Simulation summary

Compound  Space group  Method  Remark  Enthalpy of formation [eV per atom]
Cd5SeTe4  Imm2, orthorhombic  LAK  doubtful: it includes the strain energy of another functional's geometry  -0.6
K2AuAs  Cmcm, orthorhombic  hybrid DFT (HSE06)  doubtful: it includes the strain energy of another functional's geometry  -0.6
ScAg2Zn3  P6/mmm, hexagonal  DFT (r2SCAN)  -  -0.2
CrAl2  P6/mmm, hexagonal  SCAN  -  0.0
Sc3Rh3Fe2CoCd3  Imm2, orthorhombic  optB86b-vdW  doubtful: it includes the strain energy of another functional's geometry  -0.2
Ti2WNi  P4/mmm, tetragonal  RPA@r2SCAN  -  -0.2
CaAu2GeS2Se2  C2  MACE-MPA-0 (machine-learned potential)  -  -0.6
V2GeC  P63/mmc  hybrid DFT (HSE06)  -  -0.6
LaRuGe  P63/mmc, hexagonal  MACE-MPA-0 (machine-learned potential)  -  -0.6
In2Al2As3P  Pmm2  DFT-LDA  doubtful: it includes the strain energy of another functional's geometry  -0.3
YPdAg4  F-43m  vdW-DF2  -  -0.2
WMoTe4  R3m, rhombohedral  rVV10  -  -0.1